| Crystal | Space group | Method | Remark | E$_{f}$ [eV/atom] |
|---|---|---|---|---|
| GaAl$_{2}$P$_{2}$As | P3m1, No. 156 | revPBE | doubtful: it includes the strain energy of another functional's geometry | -0.50 |